DFT results

We ran r²SCAN on a neutral V_Zr center in hexagonal GaCoZr [P-62m, #189] and found that its change of the net moment by a vacancy is 0.11 μB.
We ran r2SCAN+rVV10 on a neutral Hg vacancy in CuHgTe2 [I-42d] and found that its change of the net moment by a vacancy is 0.00 μB.
We ran r²SCAN on a neutral Se vacancy in Sc2AsSe [R-3m] and found that its change of the net moment by a vacancy is 0.00 μB.
When a neutral O vacancy in Ga2Al4O9 [P-3c1] is calculated with HSE06, the change of the net moment by a vacancy is 0.00 μB.
When a neutral V_N center in orthorhombic Zr5BN4 [Cmcm, #63] is calculated with r²SCAN, the change of the net moment by a vacancy is 0.00 μB.
When a neutral Na vacancy in O'3-NaNiO2 [C2/m] is calculated with r2SCAN+U, the change of the net moment by a vacancy is 1 μB.
We ran r2SCAN+rVV10 on a neutral V_N center in orthorhombic MgCa4N [Cmcm, #63] and found that its change of the net moment by a vacancy is -0.83 μB.
When a neutral V_N center in triclinic WYN2 [P-1, #2] is calculated with r²SCAN, the change of the net moment by a vacancy is 0.90 μB.
We ran r²SCAN on a neutral V_Se center in trigonal Pd2KSe3 [P-3m1, #164] and found that its change of the net moment by a vacancy is 0.00 μB.
When a neutral V_O center in trigonal Ta7Ba8O24 [P3m1, #156] is calculated with r²SCAN, the change of the net moment by a vacancy is 0.55 μB.
We ran r²SCAN on a neutral Cu vacancy in Na2Cu2ThS4 [C2/m] and found that its change of the net moment by a vacancy is 0.00 μB.
When a neutral V_N center in orthorhombic MoNbN2 [Pmmn, #59] is calculated with r²SCAN, the change of the net moment by a vacancy is 0.00 μB.
We ran r²SCAN on a neutral V_O center in monoclinic CrFeY2O6 [P21/c, #14] and found that its change of the net moment by a vacancy is -2 μB.
We ran r2SCAN+rVV10 on a neutral V_Sb center in rhombohedral TbSbTe3 [R3m, #160] (remark: 4f moments left out) and found that its change of the net moment by a vacancy is 0.00 μB.
We ran r²SCAN on a neutral O vacancy in Ba9Sc2Si6O24 [R-3] and found that its change of the net moment by a vacancy is 0.00 μB.
When a neutral V_O center in trigonal Ir2AlO6 [P321, #150] is calculated with r²SCAN, the change of the net moment by a vacancy is -2.18 μB.
When a neutral V_Ni center in orthorhombic Ga2NiNd [Cmmm, #65] is calculated with r²SCAN (remark: 4f moments left out), the change of the net moment by a vacancy is 0.00 μB.
We ran r²SCAN on a neutral V_Pd center in orthorhombic GaPd2 [Pnma, #62] and found that its change of the net moment by a vacancy is 0.00 μB.
We ran PBEsol on a neutral V_In center in tetragonal In5PdLa [P4/mmm, #123] and found that its change of the net moment by a vacancy is 0.00 μB.
We ran r²SCAN on a neutral V_Nb center in trigonal Nb6Mg3O11 [P-3m1, #164] and found that its change of the net moment by a vacancy is 1 μB.
When a neutral V_Te center in orthorhombic Al5Sb3Te3 [Pmm2, #25] is calculated with r2SCAN+rVV10, the change of the net moment by a vacancy is 0.00 μB.
We ran r²SCAN on a neutral S vacancy in AgInS2 [Pna21] and found that its change of the net moment by a vacancy is 0.00 μB.
When a neutral V_Cu center in AuCu II is calculated with r²SCAN, the change of the net moment by a vacancy is 0.00 μB.
When a neutral V_Pt center in tetragonal Pt2ErSi2 [I4/mmm, #139] is calculated with r²SCAN (remark: 4f moments left out), the change of the net moment by a vacancy is 0.00 μB.
When a neutral V_O center in tetragonal ordered Cd0.2Zn0.8O [I-4m2, #119] is calculated with r²SCAN, the change of the net moment by a vacancy is 0.00 μB.
When a neutral In vacancy in Heusler LiAg2In [Fm-3m] is calculated with r²SCAN, the change of the net moment by a vacancy is 0.00 μB.
We ran r2SCAN+rVV10 on a neutral V_Cd center in tetragonal ZnCdMg2Te4 [I-42m, #121] and found that its change of the net moment by a vacancy is 1.94 μB.
We ran r²SCAN on a neutral V_Ni center in half-Heusler BiNiPr (remark: 4f moments left out) and found that its change of the net moment by a vacancy is 0.00 μB.
When a neutral V_Se center in spinel cadmium aluminum selenide is calculated with r2SCAN+rVV10, the change of the net moment by a vacancy is 0.00 μB.
When a neutral V_Zn center in rhombohedral ordered ZnSe0.8S0.2 [R3m, #160] is calculated with r2SCAN+rVV10, the change of the net moment by a vacancy is 0.00 μB.
When a neutral V_Y center in orthorhombic Fe2YGdO6 [Pmc21, #26] is calculated with r²SCAN, the change of the net moment by a vacancy is 1 μB.
We ran r²SCAN on a neutral v_O center in monoclinic vanadium sesquioxide and found that its change of the net moment by a vacancy is 0.39 μB.